Calculated properties

When YPd2Sn [P21/m] is calculated with DFT (r2SCAN), the second-order elastic constant C11 is 132 GPa, the second-order elastic constant C12 is 70.9 GPa, the second-order elastic constant C13 is 84.3 GPa, the second-order elastic constant C22 is 186 GPa, the second-order elastic constant C23 is 98.9 GPa and the second-order elastic constant C33 is 130 GPa.
We ran DFT (r2SCAN) on Na2Cd(SeO4)2·2H2O [P21/c] and found that its second-order elastic constant C44 is 13.7 GPa, its second-order elastic constant C55 is 27.8 GPa, its second-order elastic constant C66 is 19.2 GPa, its second-order elastic constant C15 is -5.0 GPa, its second-order elastic constant C25 is 2.3 GPa and its second-order elastic constant C35 is -3.1 GPa.
We ran DFT (r2SCAN) on Mn2CrAl [P4/mmm] (remark: elastically unstable) and found that its second-order elastic constant C11 is 83.2 GPa, its second-order elastic constant C12 is 90.0 GPa, its second-order elastic constant C13 is 49.2 GPa, its second-order elastic constant C33 is 108 GPa, its second-order elastic constant C44 is 99.9 GPa and its second-order elastic constant C66 is 98.6 GPa.
When Ca2YPd3 [Cmmm] is calculated with DFT (r2SCAN), the second-order elastic constant C44 is 24.7 GPa, the second-order elastic constant C55 is 24.9 GPa and the second-order elastic constant C66 is 30.4 GPa.